Computed values

surface reaction SiHN(C(CH3)(NCH3))(CH3)(ads) → Me-amd(ads) + SiH(ads) on NiSi(111) (Ni/Si termination), Me-amd: N,N'-dimethylacetamidinate
functional: harmonic transition-state theory on RPBE//rev-vdW-DF2
remark: the saddle has no imaginary mode on a rigid slab
log10 of the backward rate constant in s⁻¹ (300 °C, per site at unit coverages): 2.8

atomic F on the Cl-terminated Si(111) surface, with every outermost Si atom capped by one Cl, surface coverage 0.87 /nm²
functional: rev-vdW-DF2//r2SCAN+rVV10
remark: not checked against measurements; a bond of the surface opens
adsorption energy (negative if bound): -3.07 eV
adsorption energy (against half a free F2 molecule): -1.89 eV

gas-phase reaction AlMeCl2(C2H4) → AlMeCl2 + C2H4
functional: CCSD(T)//PBE0-D3(BJ)
bond dissociation enthalpy at 298 K: 39.1 kJ/mol

amorphous In-Ga-Zn-O (In:Ga:Zn = 1:2:1), O atom (neighbours Ga at 1.82 Å (which has 4 O), Ga at 1.96 Å (6 O), Zn at 1.97 Å (5 O)), defect-free quenched configuration #3
functional: LAK ΔSCF on r2SCAN geometries
remark: not checked against measurements; a learned potential made the glass
core-level O 1s binding-energy shift (relative to its element's mean in the defect-free film): -0.06 eV

C solute at the Rh(111)∥bcc-Ta(110) CSL interface, areal solute density 1/0.75 nm⁻², commensurate 6:5 surface cells, θ = 19.5°, ε(Ta) = -0.4%, -2.4%
functional: RPBE
remark: the same calculation in r2SCAN missed its lab check; an idealized interface, with no sites tried inside the Ta; the conductor would break within itself first
Rice-Wang change in the work of separation per solute atom (negative if embrittling) (solute on the Rh fracture surface): 0.24 eV

polar orthorhombic (Pca21) HfO2 with Pb on 6.25% of the cation sites and compensating vacancies on 3.12% of the O sites, stress-free, one quasi-random Hf30Pb2O62 cell, uniform polarization reversal with the polar and spacer layers swapping roles
functional: DFT (r2SCAN)
remark: the same calculation in r2SCAN+rVV10 missed its lab check; real films switch at far lower fields
intrinsic coercive field from the path's steepest slope (forward): 12.8 MV/cm
intrinsic coercive field from the path's steepest slope (backward): 5.7 MV/cm

gas-phase reaction AlMe2(OiPr) + HF → AlMe2F + iPrOH
functional: transition-state theory on CCSD(T)//PBE0-D3(BJ)
remark: not checked against measurements; the reactants first form a complex; the barrier from the reactants' complex may be much higher
log10 of the rate per molecule in s⁻¹ under 100 Pa of the co-reactant (200 °C): 6.5
log10 of the rate per molecule in s⁻¹ under 100 Pa of the co-reactant (300 °C): 5.9
log10 of the rate per molecule in s⁻¹ under 100 Pa of the co-reactant (400 °C): 5.4

the gas-phase dissociation HfCp(NMe2)3 → HfCp(NMe2)2 + NMe2
functional: r2SCAN-D4//ωB97X-D3(BJ)
remark: not checked against measurements
bond dissociation energy at 0 K: 3.65 eV

amorphous In-Ga-Zn-O (In:Ga:Zn = 1:3:6), O atom (bonded to 2 Ga and 2 Zn; 2.65 Å from the defect) at an O vacancy holding one H (charge -1; as H on metal; the missing O was bonded to 2 Ga and 1 Zn; nearest metals Ga at 1.8 Å, Zn at 2.0 Å, Ga at 2.4 Å, Zn at 2.5 Å and Zn at 3.1 Å)
functional: LAK on r2SCAN geometries
remark: such values missed their lab check; a learned potential made the glass; it may ionize in a larger cell; metals trap two of the electrons, and in HSE06 such forms are almost never as stable as charge +1; the sign means little, as η is near 1
quadrupole coupling C_Q of ¹⁷O: -3.80 MHz

amorphous oxide of In and Zn in the atomic ratio 1:3, O atom (of a hydroxyl; neighbours Zn at 1.99 Å (which has 4 O), Zn at 2.01 Å (4 O), Zn at 2.02 Å (4 O); H at 0.995 Å; 1.0 Å from the defect) at interstitial H (charge +1; as a hydroxyl; nearest metals Zn at 2.5 Å, Zn at 2.5 Å, Zn at 2.5 Å, Zn at 2.6 Å and Zn at 2.7 Å), broadened by 1 eV, energy scale aligned to the experimental peak of ZnO
functional: LAK with a full core hole on r2SCAN geometries
remark: such values missed their lab check; a learned potential made the glass
onset of the O K-edge absorption (where the cross-section reaches 0.25 Mb): 533.96 eV
centroid of the O K-edge absorption (over 528 to 548 eV): 539.61 eV
peak energy of the O K-edge absorption (1st of 2 peaks): 536.3 eV
peak energy of the O K-edge absorption (2nd of 2 peaks): 539.8 eV

gaseous SiHCl⁻, doublet, anion of: chlorosilylene
functional: ωB97X-D3(BJ)
zero-point energy: 0.189 eV

reaction SiN(C(CH3)(NCH3))(CH3)* → Me-amd* + Si* on Co/Si-terminated CoSi(100), Me-amd: N,N'-dimethylacetamidinate
functional: optB88-vdW//rev-vdW-DF2
remark: not checked against measurements
reaction energy (each species adsorbed separately): -0.53 eV

surface reaction CH2CHCCH(ads) + O(ads) → CHCHCCH(ads) + OH(ads) on Rh(211)
functional: optB88-vdW//rev-vdW-DF2
remark: the same calculation in rev-vdW-DF2 missed its lab check
activation barrier from the separately adsorbed reactants: 1.35 eV

perovskite SrTiO3 containing 1 Sr vacancy and 2 interstitial H per 8 formula units, lowest-energy ordering sampled, stress-free Pm structure, pseudocubic axes labeled so that a ≤ b ≤ c
functional: r2SCAN+rVV10
remark: not checked against measurements; omits the quantum motion that keeps real SrTiO3 non-polar; includes local shifts around the defects
mean polar displacement of Ti along a: 0.056 Å
mean polar displacement of Ti along b: 0.000 Å
mean polar displacement of Ti along c: 0.131 Å

cubic aluminum in Fm-3m, Nb replacing Al at the coherent twin interface with (111) twin plane
functional: r2SCAN (VASP)
Bader charge of Nb (on the site nearest the fault plane): -0.4 e
shortest Nb-Al distance (on the site nearest the fault plane): 2.816 Å
displacement of Nb off its site (on the site nearest the fault plane): 0.00 Å
Bader charge of Nb (far from the fault): -0.4 e
shortest Nb-Al distance (far from the fault): 2.811 Å
displacement of Nb off its site (far from the fault): 0.00 Å

gas-phase reaction Sn(NMe2)4 → SnH(NMe2)3 + MeN=CH2
functional: transition-state theory on CCSD(T)//PBE0-D3(BJ)
remark: not checked against measurements
log10 of the high-pressure rate constant in s⁻¹ (200 °C): -12.1
log10 of the high-pressure rate constant in s⁻¹ (300 °C): -7.5
log10 of the high-pressure rate constant in s⁻¹ (400 °C): -4.3

cyclo[CH2CH2CH2CH2CH2CH2CH2CH2] on Al-terminated θ-CuAl2(001)
functional: r2SCAN+rVV10//rev-vdW-DF2
remark: the same calculation in rev-vdW-DF2 missed its lab check on binding energies
harmonic free energy of adsorption at 10 Pa (200 °C): 0.68 eV
harmonic free energy of adsorption at 10 Pa (300 °C): 0.93 eV
harmonic free energy of adsorption at 10 Pa (400 °C): 1.17 eV

wurtzite AlN in P63mc, Zr on Al's site, charge +1, no free-carrier scattering, 1e20 defects/cm³, averaged over directions
functional: PBEsol (partly with r2SCAN force constants) + T-matrix and Boltzmann transport
remark: the same calculation in r2SCAN missed its lab check on dopants that give free carriers; the defect's scattering is probably a little low
reduction of the lattice thermal conductivity at 300 K: 59 %
added thermal resistivity at 300 K: 4.6 m K/kW

clean (100) surface of TiN, (1-ethyl-1,4-cyclohexadiene)(ethylbenzene)ruthenium adsorbed on a full inhibitor layer of butylphosphonic acid (bound by BuPO3H2 → PC4H10O3* + ½ H2; 5.6 per nm²), less one molecule per cell,, supercell area of 1.78 nm²
functional: r2SCAN+rVV10
remark: its electronic state is in doubt
shortest distance from the molecule's H to an inhibitor's H: 2.17 Å
height of the precursor's Ru above the undisturbed layer's top heavy atom: 2.9 Å
net Bader charge of the adsorbed molecule: 0.01 e

vacancy-compensated Be-doped Hf0.5Zr0.5O2 in the antipolar Pbca structure, 6.25% Be on cation sites, 3.12% V_O on O sites, 0 GPa, Hf15Zr15Be2O62 quasirandom supercell, single configuration
functional: DFT (PBEsol)
remark: not checked against measurements
energy relative to the polar Pca21 phase: 6.1 meV per formula unit

gaseous Ga(OAc), name: (acetato)gallium
functional: CCSD(T)//ωB97X-D3(BJ)
remark: not checked against measurements
vertical ionization energy: 9.31 eV
adiabatic ionization energy: 8.99 eV

vacancy left by removing one Ru atom from the hcp Ru(10-12) surface, in a larger cell of 128 sites, ideal cut, lowest-energy termination
functional: DFT (r2SCAN)
remark: not checked against measurements; uses lower magnetic states in which it wasn't relaxed; may include the magnetism of the slab's underside
formation energy (against the bulk): 0.77 eV

single chlorine atom on the (110) face of tantalum
functional: r2SCAN+rVV10
distance to the nearest Ta atom (at its lowest site): 2.52 Å
height above the clean surface's outermost atom (at its lowest site): 1.83 Å
Bader charge (at its lowest site): -0.72 e
magnitude of its Hirshfeld spin moment (at its lowest site): 0.00 μB

gas-phase dissociative ionization e⁻ + SbH2(SiMe3) → SbH(SiMe3)⁺ (rearranged) + H + 2 e⁻
functional: B2GP-PLYP-D3(BJ)//ωB97X-D3(BJ)
remark: not checked against measurements
thermochemical threshold energy at 0 K: 10.24 eV